Calculated properties

* tetragonal ScPtCo₂ (P4/mmm), spin spiral, turn angle 90°: LDA total magnetic moment per atom 0.00 μ_B/atom
* orthorhombic Hf₄Ru₃Co (Pmmm), (001) biaxial strain, ε∥ = +1%, ε⊥ = 0: MS0 total magnetic moment per atom 0.16 μ_B/atom
* TaTiCoIn (P4mm), on the lattice of HfTiCoIn: LDA total magnetic moment per atom 0.16 μ_B/atom
* cubic TiFe₄Ir (F4̄3m), parallel magnetic moments: LDA total magnetic moment per atom 1.06 μ_B/atom
* rhombohedral Co₃Ni₂Cu₂ (R3m), at p = 6 GPa: MS-B86bl total magnetic moment per atom 0.93 μ_B/atom
* trigonal AgNi₃Cu₂ (P3̄m1): GGA-PBEsol total magnetic moment per atom 0.11 μ_B/atom
* orthorhombic ZnNi₅ (Cmmm), +3% strain along [100], no Poisson relaxation: r²SCAN total magnetic moment per atom 0.44 μ_B/atom
* orthorhombic Cr₂Te₂ClI (Pmm2): r²SCAN+rVV10 total magnetic moment per atom 1.02 μ_B/atom